Computed values

formula & space group & case & functional & remark & result \\
\hline
tetragonal silver zinc tin sulfide & I$\bar{4}$2m & cadmium substituting for silver, 1 of 8 replaced & PET-OMAD-S (machine-learned potential) & - & ΔE$_{sub}$ -0.47 eV \\
K$_{2}$RbI$_{3}$(11$\bar{2}$0) surface & P$\bar{3}$m1, no. 164 & 12.6 Å film & PBEsol & - & γ$_{surf}$ 0.19 J/m2 \\
rhombohedral BaReF$_6$ & R$\bar{3}$m & - & PBEsol & - & G$_{Hill}$ 22.32 GPa; isotropic Young's modulus in the Voigt–Reuss–Hill (VRH) scheme 58.96 GPa; stiffness matrix element C11 82.48 GPa; stiffness matrix element C12 41.32 GPa; stiffness matrix element C13 33.98 GPa; stiffness matrix element C33 112.4 GPa \\
copper indium sulfide & - & (010)-oriented film, ≈8-Å-thick layer with the outermost S substituted by Te, indices in the ordered crystal's lattice basis & r2SCAN & - & E$_{vac}$ − E$_{CBM}$ 4.08 eV \\
trigonal Al$_6$P$_5$Sb & P3m1 & - & HSE06 & - & formation enthalpy -0.60 eV per atom \\
tetragonal NbTa$_8$ & I4/mmm & - & PBEsol & - & mean atomic volume 17.7 Å³ per atom \\
monoclinic SbSe$_2$ & C2/m & 2D form, 4 ML & HSE12s & - & ionisation energy 5.18 eV \\
rhombohedral Y$_2$Pt$_6$P(0001) surface & R$\bar{3}$m & t$_{film}$ = 22.7 Å & HSE06 & doubtful: it includes the strain energy of another functional's geometry & γ$_{surf}$ 0.98 J/m2 \\
triclinic In$_7$PAsSb$_5$ & P1 & neutral vacancy on the indium sublattice (site 2 of 7), pure-element reservoirs, 28-atom supercell & HSE06 & doubtful: it includes the strain energy of another functional's geometry & formation enthalpy 3.25 eV \\
cubic double perovskite Ba$_2$ScTaO$_6$ & - & - & r2SCAN & - & formation enthalpy -3.54 eV per atom \\
rhombohedral cadmium metastannate & - & indium substituting for tin, 1 of 8 replaced & r2SCAN & - & net magnetic moment of the simulation cell (spin only) 1 μB; maximum local spin moment 0.103 μB \\
monoclinic MnCoPt$_2$Ni$_2$(001) surface & P2/m & t$_{film}$ = 19.0 Å & BEEF-vdW & - & net magnetic moment μ 1.24 μB/atom \\
monoclinic La$_3$Y$_2$Se$_6$ & C2/m & sulfur substituting for selenium (next to 3 Y), 1 of 18 replaced & SG4 & - & DOS within ~0.4 eV of E$_F$ 0.344 states/eV per atom \\
InGa2Al2Sb5 & Cm & (010) surface, 6.6 Å film & HSE06 & - & calculated energy band gap 0.57 eV \\
tetragonal PtAg$_3$ & I4/mmm & - & EAM (force field) & - & mean atomic volume 15.8 Å³ per atom \\
hexagonal germanium diiodide & P6$_3$mc & 2D form, number of layers: 1 & HSE06 & - & conduction-band effective mass 0.23 m0 \\